DFT results

r2SCAN gives rhombohedral MgHgO2 (No. 166) a mean electron mass of 0.48 electron masses. r2SCAN+D4 predicts that triclinic Hg2BO3 (No. 2) has a mean electron mass of 0.64 electron masses. r2SCAN+rVV10 gives monoclinic CuMg2IBr4 (No. 11) a mean electron mass of 0.35 electron masses. r2SCAN+rVV10 gives InGeTe3 (R-3) a mean electron mass of 0.21 electron masses. r2SCAN+rVV10 gives monoclinic Au3TeI (No. 11) a mean electron mass of 0.08 electron masses. r2SCAN predicts that cubic Zn3WN4 (No. 215) has a mean electron mass of 1.10 electron masses. r2SCAN+rVV10 gives trigonal Sc2CBr2 (No. 164) a mean electron mass of 0.62 electron masses. r2SCAN+D4 gives rhombohedral GeSbTe3 (No. 148) a mean electron mass of 0.13 electron masses. r2SCAN+rVV10 gives monoclinic Cd4AsSe2Cl (No. 6) a mean electron mass of 0.10 electron masses. r2SCAN gives tetragonal NaAlSnS4 (No. 82) a mean electron mass of 0.57 electron masses. r2SCAN+rVV10 predicts that hexagonal LiBa2AgAs2 (No. 187) has a mean electron mass of 0.42 electron masses. r2SCAN predicts that monoclinic TlFeS2 (No. 12) has a mean electron mass of 3.56 electron masses.